Computed values

Crystal; Symmetry; Case; Functional; Result
CaCuO2; Cmcm; -; DFT-r2SCAN; volume 12 Å³/atom
Mg2CdZn2Se5; I-4m2; (100) surface, 8.2 Å film; DFT-PBEsol; surface energy per unit area 0.4 J m⁻²